DFT results

Formula & Space group & Method & Result \\
\hline
RbKTe5 & Cm & r2SCAN+rVV10 & mean Bader charge (Rb) 0.78 e; mean Bader charge (K) 0.82 e; mean Bader charge (Te) -0.32 e \\
La4RhZn & F-43m & r2SCAN & mean Bader charge (La) 0.76 e; mean Bader charge (Rh) -1.92 e; mean Bader charge (Zn) -1.09 e \\
MgPtZn & Amm2 & r2SCAN & mean Bader charge (Mg) 1.61 e; mean Bader charge (Pt) -1.67 e; mean Bader charge (Zn) 0.07 e \\
Sr₃MgPtO₆ & R3̄c & r2SCAN & mean Bader charge (Sr) 1.59 e; mean Bader charge (Mg) 1.74 e; mean Bader charge (Pt) 1.42 e; mean Bader charge (O) -1.32 e \\